Simulation summary

compound & space group & system & functional & remark & result \\
\hline
Si$_{0.5}$Ge$_{0.5}$(100) with all dimers as OH–Si–Ge–H, alternating in orientation along the row & - & surface Ge atom (bonded to H, Si and Ge, and to Mo of the adsorbate; 1.4 Å below the adsorbate-free surface's top heavy atom) beside reacted MoF6 (split into F5Mo (on Ge) and F (on Si)), adsorbed at a surface density of 0.82 × 10¹⁴ per cm² & r2SCAN ΔSCF on r2SCAN+rVV10 geometries & its lab check passed, but had no case like this; one random arrangement of the alloy; a 3p hole stands in for the 3d one; other products may be lower; less sure, as electrons probably drifted into a level that the hole pulls down & core-level Ge 3d5/2 binding energy (from the vacuum level of the adsorbate-free surface, calibrated to one measured line) 33.41 eV; core-level Ge 3d5/2 binding-energy shift (relative to the substrate's own line) 0.09 eV; final-state (screening) part of the Ge 3d5/2 shift (relative to the substrate's own line) -0.02 eV \\
(100) slab in vacuum with 8 cation layers cleaved from bulk rock-salt AlN (space group Fm-3m) & - & 2×2 supercell, 3 H$_2$O adsorbed on each surface per 32 Å² cell & PBEsol on r2SCAN+rVV10 geometries & not checked against measurements & energy of the crystal that it was cut from relative to the bulk wurtzite (P63mc) phase 207.2 meV per cation \\
p(2×2)-O/Ir(111) (0.25 ML, fcc hollow) & - & F atom (bonded to C, and to Ir of the surface) of intact adsorbed CF3, adsorbed at a surface density of 0.98 × 10¹⁴ per cm² & RPBE ΔSCF on r2SCAN+rVV10 geometries & not checked against measurements; a bond of the surface opens & core-level F 1s binding-energy shift (relative to F bonded to H in gaseous HF, after adding the adsorbate-free surface's work function) -3.53 eV \\
amorphous In-Ga oxide (In:Ga = 2:1) & - & In atom (with a share of the trapped electrons; neighbours O at 2.13, 2.19 and 2.40 Å; nearest metal In at 3.12 Å; 4.07 Å from the defect) at an O vacancy holding one H (charge -1; as H on metal; the missing O was bonded to 4 In; nearest metals In at 2.0 Å, In at 2.2 Å, In at 2.4 Å, In at 2.6 Å and Ga at 3.4 Å) & LAK on r2SCAN geometries & such values missed their lab check, which had only other elements; a learned potential made the glass; it may ionize in a larger cell; metals trap two of the electrons, and in HSE06 such forms are almost never as stable as charge +1; includes a lasting rearrangement of the glass & quadrupole coupling C_Q of ¹¹⁵In 266 MHz; field-gradient asymmetry η 0.81 \\
interstitial H at the (103)[010] symmetric tilt grain boundary in C11b WSi2 & - & one solute atom per 1.00 nm² & DFT-r2SCAN & not checked against measurements & segregation energy from an interstitial site in bulk WSi2 (negative if bound) (most stable site) -0.08 eV \\
MgCp2 adsorbed on a free monolayer of h-BN & - & coverage 0.74 × 10¹⁴ cm⁻², molecular state & rev-vdW-DF2//r2SCAN+rVV10 & not checked against measurements & adsorption energy (negative if bound) -0.41 eV \\
the reaction Sc(MeCp)3* → Sc(cyclo[C(CH2)CHCHCHCH])(MeCp)2* + H* on Sc/Si-terminated ScSi(010) (axes c < a < b) & - & - & rev-vdW-DF2 & this method missed its lab check & energy of the transition state relative to the gas-phase reactant -1.05 eV \\
silicon & Fd$\bar{3}$m, No. 227 & substitutional Cr on the Si site at the 90° Shockley partial dislocation, Burgers vector 1/6⟨112⟩, line along ⟨110⟩, glide plane (111), core structure: glide set, with the double-period reconstruction, one defect per 15.4 Å of line & DFT-r2SCAN & this method missed its lab check & binding energy to the dislocation (positive if they attract, Fermi level 0.07 eV above the valence band) 0.57 eV; binding energy to the dislocation (positive if they attract, Fermi level 0.59 eV above the valence band) 0.95 eV \\
ferroelectric Pca2_1 ZrO$_2$(111) film sandwiched between Ru(0001) electrodes under short-circuit conditions & - & 6 cation planes thick, hcp Ru strained to fit the film, abrupt single-domain model, polarization counted from cubic fluorite, with 1/2 O removed and 1/2 F added for each outermost cation at its top interface, polarized toward the top interface, at the interface that the polarization points away from & r2SCAN+rVV10 & not checked against measurements & distance from the film's outermost cations to the electrode's first plane 2.88 Å; buckling of the electrode's first plane 0.16 Å; Bader charge of the nearer half of the electrode 1.37 e/nm²; mean Bader charge of the film's outermost O -1.25 e; greatest height of the film's O beyond its outermost cations 0.98 Å \\
near-interface H interstitial at HfO$_2$ on GaN(0001) & - & a-HfO$_2$/GaN(000$\bar{1}$) (N face) interface 2, 4.6 Å into the a-HfO$_2$, 1 O bonded at q = +1, 3 Hf bonded at q = -1 & DFT-HSE06 & one site in one model; a metastable level; the H stays a proton, with its electrons on the stack's own atoms; not converged with the cell's size; this method missed its lab check & transition level above valence band of GaN (0/-1) 1.83 eV; transition level below conduction band of GaN (0/-1) 1.38 eV; transition level above valence band of amorphous HfO2 (0/-1) 2.74 eV; transition level below conduction band of amorphous HfO2 (0/-1) 2.82 eV \\
Al3 Ru2 & I4/mmm, No. 139 & sodium at the aluminum position, most favorable crystallographically distinct site & PBEsol on r2SCAN geometries & not checked against measurements & solution energy (against bulk Na and bulk Al) 3.64 eV \\
a 6-atom Pd cluster on monolayer 1T-SnS2 & - & lowest form found, unreacted with the surface & HSE06+D3(BJ)//r2SCAN+rVV10 & the same calculation in r2SCAN+rVV10 missed its lab check; a larger cell may hold a lower, longer shape; rests on an intact structure that is metastable against reacting with the surface; the flat form isn't level & binding energy per atom against isolated adatoms (positive if bound) -0.29 eV; binding energy per atom against free atoms (positive if bound) 2.82 eV; energy to split into adsorbed clusters of 4 and 2 atoms 0.33 eV \\
(111) facet of Y$_2$O$_3$ in the bixbyite structure, hydroxylated to 3.1 bridging OH per nm² & - & surface Y atom (bonded to 5 O, and to Cl of the adsorbate; 1.5 Å below the adsorbate-free surface's top heavy atom) beside reacted MoO2Cl2 (split into ClMoO2 (on O and Y) and Cl (on Y)), adsorbed at a surface density of 0.52 × 10¹⁴ per cm² & r2SCAN ΔSCF on r2SCAN+rVV10 geometries & its lab check passed, but had no case like this; other products may be lower; less sure for a transition metal in a compound & core-level Y 3d5/2 binding-energy shift (relative to the substrate's own line) 0.49 eV; initial-state part of the Y 3d5/2 shift (relative to the substrate's own line) 0.52 eV; final-state (screening) part of the Y 3d5/2 shift (relative to the substrate's own line) -0.03 eV \\
amorphous In-Ga-Zn oxide (In:Ga:Zn = 3:1:1) & - & Ga atom (bonded to 4 O; 3.00 Å from the defect) at interstitial H (charge +1; as a hydroxyl; nearest metals Zn at 2.4 Å, Zn at 2.4 Å, In at 2.7 Å, In at 2.9 Å and Ga at 3.0 Å) & HSE06 on r2SCAN geometries & such values missed their lab check; a learned potential made the glass & quadrupole coupling C_Q of ⁷¹Ga 22.5 MHz \\
Al3 Pd2 & P$\bar{3}$m1, No. 164 & free-standing (10$\bar{1}$0) slab, 0.8 nm thick,, 7 atomic layers thick, Al-terminated top and bottom, current in the [1$\bar{2}$10] direction at 300 K, site-projected within atomic spheres & DFT-r2SCAN & - & share of the ballistic conductance (layer 1 from the top, Al) 4.6 %; share of the ballistic conductance (layer 2 from the top, Al/Pd) 21.0 %; share of the ballistic conductance (layer 3 from the top, Al/Pd) 23.0 %; share of the ballistic conductance (layer 4 from the top, Al) 2.7 % \\
amorphous In-Ga oxide (In:Ga = 1:5) & - & O atom (bonded to 1 In and 2 Ga; 3.18 Å from the defect) at interstitial H (charge +1; as a hydroxyl; nearest metals Ga at 2.3 Å, In at 2.6 Å, Ga at 2.7 Å, In at 2.9 Å and In at 2.9 Å) & LAK on r2SCAN geometries & such values missed their lab check; a learned potential made the glass & quadrupole coupling C_Q of ¹⁷O 4.86 MHz \\
clean Cu(100) & - & surface Cu atom (bonded to H and 8 Cu; level with the adsorbate-free surface's top heavy atom; one of 4 alike) beside the adsorbed product of the step NH3 → NH2* + H* (NH3 dissociates at a bond to H), adsorbed at a surface density of 0.99 × 10¹⁴ per cm² & r2SCAN on r2SCAN+rVV10 geometries & the product may have lower forms & Bader charge of Cu (ground state) 0.05 e; Bader charge of Cu (with the core hole, counting its charge) 0.52 e \\
gas-phase addition MoO2Cl2 + SiH3N(CH3)2 → MoO(N(CH3)2)(SiH3O)Cl2 & - & - & ωB97X-D3(BJ) & - & reaction entropy at 298 K and 1 bar -164.2 J/(mol K); zero-point contribution to the reaction enthalpy 4.7 kJ/mol \\
hydroxylated ($\bar{1}$11) facet of m-HfO$_2$ bearing 2.3 terminal and 2.3 bridging OH groups plus 2.3 adsorbed H$_2$O per nm² & - & surface Hf atom (bonded to 7 O, and to F of the adsorbate; 2.4 Å below the adsorbate-free surface's top heavy atom) beside intact adsorbed MoF6, adsorbed at a surface density of 0.76 × 10¹⁴ per cm² & HSE06 ΔSCF on r2SCAN+rVV10 geometries & its lab check passed, but had no case like this; its calibration, in a metal, may not carry over; a bond of the surface opens; less sure for a transition metal in a compound & core-level Hf 4f7/2 binding energy (from the vacuum level of the adsorbate-free surface, calibrated to one measured line) 21.39 eV \\
initially adsorbate-free hexagonal La$_2$O$_3$(0001) bearing 1.7 adsorbed HF per nm² & - & surface area of 1.20 nm² per cell & r2SCAN+rVV10 & a rebuilt layer, which a real surface needn't reach & mean Bader charge (added H bonded to 1 O) 0.55 e; mean H-O bond length (added H bonded to 1 O) 0.962 Å \\
alpha-quartz silica & - & silver at the silicon position, charge +1, spin 1, about C1 symmetry, nucleus: O with 2 Si at 1.60 to 1.62 Å, 2.54 Å from the atom with the most spin & PBEsol on HSE06 geometries & a lower, rearranged state exists; may be spin-contaminated & isotropic ¹⁷O hyperfine coupling a -0.23 MHz; axial ¹⁷O hyperfine coupling b (A∥ = a + 2b) -6.26 MHz; quadrupole coupling eQVzz/h of ¹⁷O -4.82 MHz; net spin on the atom (in its Voronoi cell) 0.080 electrons \\
pentatitanium trisilicide & P6$_3$/mcm, No. 193 & iridium at the silicon position, element-rich limits at μ$_i$ = μ$_i$(pure element) or where a vacancy formation energy reaches zero, other compounds neglected & RPBE on r2SCAN geometries & not checked against measurements & solution energy (Ti-rich, Ir from bulk Ir) -1.27 eV; solution energy (Si-rich, Ir from bulk Ir) 0.74 eV \\
CH$_3$-covered Al-terminated Ni$_2$Al$_3$(10$\bar{1}$1) & - & in-plane cell area 1.21 nm² & RPBE//rev-vdW-DF2 & not checked against measurements & mean adsorption energy per adsorbate (negative if bound) (10.8 per nm²) -1.31 eV \\
aqueous oxidation of the Ge-H bond of GeH3-H by peracetic acid with HF & - & extra explicit H2O: 3, etchant: 1 M and preassociated, oxidation: single-step & ωB97M-V/C-PCM//B3LYP-D4 & this method missed its lab check & Gibbs energy of the reactant complex relative to the separated reactants (25 °C) 28.1 kJ/mol; Gibbs energy of the product complex relative to the separated reactants (25 °C) -353.2 kJ/mol \\